optB88-vdW gives trigonal Co2Al3 (space group P-3m1, trigonal) a volume of 14 Å³/atom.

HISS predicts that tetragonal PtAu4 (space group I4/m, tetragonal) has a volume of 17 Å³/atom.